| compound | space group | functional | remark | E_form [eV/atom] | experimental value |
|---|---|---|---|---|---|
| AlB2-type hafnium diboride | #191 | PBE | - | -1.0 | formation enthalpy = -335.98 kJ/mol (AlB2 type, 298 K) |
| GeSnC2 | P-4m2 | PET-MAD-S 1.6+D3(BJ) (machine-learned potential) | - | 0.6 | - |
| TlInS2 | I4/mcm | r2SCAN | doubtful: it includes the strain energy of another functional's geometry | -0.7 | - |
| Mo2AsP | P-6m2 | PBE | doubtful: it includes the strain energy of another functional's geometry | -0.4 | - |
| hexagonal MoNb₃N₄ | #187 | PBEsol | - | -1.1 | - |
| trigonal CV₂ | #164 | PBE | - | -0.5 | CV2 (phase not stated): formation enthalpy = -147.5 kJ/mol (298 K) |
| hexagonal Ga₂AgTi | #187 | vdW-DF2 | doubtful: it includes the strain energy of another functional's geometry | 0.1 | - |
| Nb2TiC3 | P-3m1 | PBEsol | - | -0.8 | - |